Simulation summary

With PET-OMat-S (machine-learned potential), we obtain for Pb2SnSSe2 (Immm) (+1.5% uniaxial strain along [100], other dimensions held) an energy relative to the unstrained structure of 1.541 meV per atom and a tension-positive uniaxial stress of 1.147 GPa.
Calculations on wurtzite GaN (P63mc) (+2% uniaxial strain along [0001], other dimensions held) with PBE yield an energy relative to the unstrained structure of 5.163 meV per atom and a tension-positive uniaxial stress of 6.789 GPa.
Calculations on willemite-II Si3N4 (I-43d) (+3% biaxial strain in the (001) plane) with GFN1-xTB (tight binding) yield an energy relative to the unstrained structure of 17.29 meV per atom and a direction-averaged in-plane stress σ_ip (positive for tension) of 8.800 GPa.
With CHGNet 0.3.0 (machine-learned potential), we obtain for the iron tin arsenide Fe6SnAs (P-6m2) (-3% biaxial strain parallel to (0001), zero out-of-plane strain) an energy relative to the unstrained structure of 15.64 meV per atom and a direction-averaged in-plane stress σ_ip (positive for tension) of -7.334 GPa.